Simulation summary

Crystal & System & Functional & Remark & Result \\
\hline
Si–Br bond scission by HF2⁻(aq) in the Si(SiH3)3–Br cluster representing a halogen-etched Si surface & 1 further explicit water, etchant at 1 mol/L, associative path & ωB97M-V/C-PCM//B3LYP-D4 & this method missed its lab check; with so few waters the separated reactants lie too high, so the etchant seems too reactive & Gibbs free energy of the reactant complex relative to the separated reactants at 25 °C 25.8 kJ mol⁻¹; ΔGIM relative to the sum of the isolated reactants (adduct intermediate, T = 25 °C) -20.9 kJ mol⁻¹; ΔG of the product complex vs. separated reactants (25 °C) -42.1 kJ mol⁻¹ \\
aqueous oxidation of the Si-Si bond of SiH2-SiH2 in the ring SiH2(SiH2)4 (a cluster model of amorphous silicon) by H2O2 & 3 more waters included explicitly, 1 mol dm⁻³ etchant, oxidation proceeds stepwise & PBE0-D3(BJ)/SMD//B3LYP-D4 & this method missed its lab check & Gibbs free energy of the reactant complex relative to the separated reactants at 25 °C 32.2 kJ mol⁻¹; ΔGIM relative to the sum of the isolated reactants (adduct intermediate, T = 25 °C) 94.1 kJ mol⁻¹; Gibbs free energy change from the separate reactants to transition state 2 (Si–O bond formation, Si–Si and O–O bond rupture, H transfer) at 25 °C 117.3 kJ mol⁻¹; ΔG of the product complex vs. separated reactants (25 °C) -442.4 kJ mol⁻¹ \\
aqueous oxidation of the Si-Si bond of Si(OH)-Si at a corner of a ten-atom cage cut from silicon and capped with H, as on a (111) face (a cluster model of silicon) by peracetic acid with HF & +3 explicit H2O, [preassociated etchant] = 1 M, stepwise oxidation & r2SCAN-D4/SMD//B3LYP-D4 & this method missed its lab check & Gibbs free energy of the reactant complex relative to the separated reactants at 25 °C 13.6 kJ mol⁻¹; Gibbs energy change at 25 °C on going from the separated reactants to transition state 1 (Si-O formation accompanied by 2 H transfers) 67.3 kJ mol⁻¹; ΔGIM relative to the sum of the isolated reactants (adduct intermediate, T = 25 °C) 57.6 kJ mol⁻¹; relative free energy ΔG of transition state 2 (Si–O formation with rupture of Si–Si and O–O) at 25 °C with the separated reactants taken as zero 49.5 kJ mol⁻¹; ΔG of the product complex vs. separated reactants (25 °C) -471.8 kJ mol⁻¹ \\
Si(SiH3)(OH)2-SiH3 + HF + H3O⁺ (aqueous Si–Si cleavage, Si cluster model) & associative mechanism, 3 additional explicit waters, preformed etchant complex at 1 mol/L & ωB97M-V/SMD//B3LYP-D4 & this method missed its lab check & Gibbs free energy of the reactant complex relative to the separated reactants at 25 °C 20.4 kJ mol⁻¹ \\
the aqueous oxidation of the Si-Si bond of SiH-Si at a corner of a ten-atom cage cut from silicon and capped with H, as on a (111) face (a cluster model of silicon) by ClO⁻ & 3 further explicit waters, etchant at 1 mol/L, multistep oxidation & r2SCAN-D4/SMD//B3LYP-D4 & this method missed its lab check & Gibbs free energy of the reactant complex relative to the separated reactants at 25 °C 28.3 kJ mol⁻¹; Gibbs free energy of the first transition state (Si-O bond formation) relative to the separated reactants at 25 °C 43.1 kJ mol⁻¹; ΔG(INT) vs. separated reactants (bond intact, 25 °C) 33.9 kJ mol⁻¹; Gibbs energy of the second transition state relative to the separated reactants (Si-O forms, Si-Si breaks and O-Cl breaks, 25 °C) 26.6 kJ/mol; ΔG of the product complex vs. separated reactants (25 °C) -399.0 kJ mol⁻¹ \\
Ge–Ge bond cleavage in Ge(GeH3)3-GeH3 (Ge cluster model) by H2O, assisted by NH3, in aqueous solution & explicit solvation by 3 extra waters, 1 molar etchant, direct channel, not via an adduct & LC-ωPBE-D3(BJ)/SMD//B3LYP-D4 & this method missed its lab check & Gibbs free energy of the reactant complex relative to the separated reactants at 25 °C 21.8 kJ mol⁻¹; ΔG‡(TS1) vs. separated reactants, Ge-O forms, Ge-Ge breaks, 2 H transfers, 25 °C 144.8 kJ mol⁻¹; ΔG of the intermediate vs. separated reactants (bond broken, new group bound to the center, 25 °C) 140.4 kJ mol⁻¹; ΔG of TS2 vs. separated reactants (H transfer, 25 °C) 153.7 kJ mol⁻¹; ΔG of the product complex vs. separated reactants (25 °C) 55.5 kJ mol⁻¹ \\
peracetic acid (PAA) oxidation of the Si–Si bond of the Si model cluster Si(OH)3–Si(SiH3)3 in aqueous solution & 3 more waters included explicitly, 1 mol dm⁻³ etchant, oxidation proceeds stepwise & ωB97M-V/C-PCM//B3LYP-D4 & this method missed its lab check & Gibbs free energy of the reactant complex relative to the separated reactants at 25 °C 25.1 kJ mol⁻¹; ΔG_TS1 referenced to the separate reactants (Si–O bond making and H transfer, T = 25 °C) 80.2 kJ mol⁻¹; ΔG for forming the first intermediate, an adduct, from the separate reactants at 25 °C 66.4 kJ mol⁻¹; Gibbs free energy change from the separated reactants to the second intermediate, an adduct, at 25 °C 50.1 kJ mol⁻¹; TS3 Gibbs energy relative to the separated reactants at 25 °C (Si-O formation, Si-Si rupture, O-O rupture, H transfer) 71.6 kJ mol⁻¹; ΔG of the product complex vs. separated reactants (25 °C) -498.6 kJ mol⁻¹ \\
the aqueous cleavage of the Sn-N bond of Sn(OH)3-NHSn(OH)3 (a cluster model of the oxidised surface of a nitride of Sn) by HF with H3O⁺ & 3 further explicit waters, etchant at 1 mol/L, its parts already together, a path on which the metal first binds the new group & PBE0-D3(BJ)/SMD//B3LYP-D4 & this method missed its lab check; includes the metal's uptake of water; the metal may hold too few waters; forms with a further bridge, which can be much lower, were left out & Gibbs free energy of the reactant complex relative to the separated reactants at 25 °C -118.0 kJ mol⁻¹; Gibbs free energy ΔG at 25 °C of the second transition state, in which the Sn–N bond breaks and H is transferred, referenced to infinitely separated reactants -67.6 kJ mol⁻¹; ΔG of the product complex vs. separated reactants (25 °C) -174.5 kJ mol⁻¹ \\
aqueous oxidation of the Si-Si bond of Si(OH)3-SiH2CH3 (a cluster model of carbon-doped silicon) by peracetic acid & 3 more waters included explicitly, 1 mol dm⁻³ etchant, oxidation proceeds stepwise & PBE0-D3(BJ)/SMD//B3LYP-D4 & this method missed its lab check & Gibbs free energy of the reactant complex relative to the separated reactants at 25 °C 18.7 kJ mol⁻¹; ΔG_TS1 referenced to the separate reactants (Si–O bond making and H transfer, T = 25 °C) 72.4 kJ mol⁻¹; ΔG for forming the first intermediate, an adduct, from the separate reactants at 25 °C 61.6 kJ mol⁻¹; Gibbs free energy change from the separated reactants to the second intermediate, an adduct, at 25 °C 46.3 kJ mol⁻¹; TS3 Gibbs energy relative to the separated reactants at 25 °C (Si-O formation, Si-Si rupture, O-O rupture, H transfer) 61.2 kJ mol⁻¹; ΔG of the product complex vs. separated reactants (25 °C) -531.1 kJ mol⁻¹ \\
Ge–O bond cleavage in Ge(OH)3-OSiH3, a cluster model of oxidized SiGe, via acidic hydrolysis with H3O⁺ in aqueous solution & 1 further explicit water, etchant at 1 mol/L, associative path & ωB97M-V/C-PCM//B3LYP-D4 & this method missed its lab check; with so few waters the separated reactants lie too high, so the etchant seems too reactive & Gibbs free energy of the reactant complex relative to the separated reactants at 25 °C 29.5 kJ mol⁻¹; ΔG for forming the first intermediate, an adduct, from the separate reactants at 25 °C 54.4 kJ mol⁻¹; Gibbs free energy change from the separated reactants to the second intermediate, an adduct, at 25 °C 34.8 kJ mol⁻¹; TS3 free energy vs. free reactants (H transfer with Ge-O bond rupture, 25 °C) 47.3 kJ mol⁻¹; ΔG of the product complex vs. separated reactants (25 °C) 47.8 kJ mol⁻¹ \\
neutral Ge–Se bond hydrolysis in GeH2(OH)–SeGeH3 (GeSe cluster model) in water & 3 additional explicit water molecules, pure water, direct pathway without an adduct & r2SCAN-D4/SMD//B3LYP-D4 & this method missed its lab check & Gibbs free energy of the reactant complex relative to the separated reactants at 25 °C 11.3 kJ mol⁻¹; ΔGTS vs. isolated reactants (Ge–O formation + Ge–Se scission + H transfer, T = 25 °C) 62.9 kJ mol⁻¹; ΔG of the product complex vs. separated reactants (25 °C) 46.5 kJ mol⁻¹ \\
aqueous cleavage of the Si-H bond of SiH-H on an edge of a ten-atom cage cut from silicon and capped with H, as on a (100) face (a cluster model of silicon) by F⁻ with NH4⁺ & direct mechanism with no adduct intermediate, 3 additional explicit waters, preformed etchant complex at 1 mol/L & LC-ωPBE-D3(BJ)/SMD//B3LYP-D4 & this method missed its lab check & Gibbs free energy of the reactant complex relative to the separated reactants at 25 °C 24.9 kJ mol⁻¹; free energy barrier measured from the isolated reactants at 25 °C for forming Si–F and breaking Si–H with H transfer 100.2 kJ mol⁻¹; ΔG of the product complex vs. separated reactants (25 °C) -3.1 kJ mol⁻¹ \\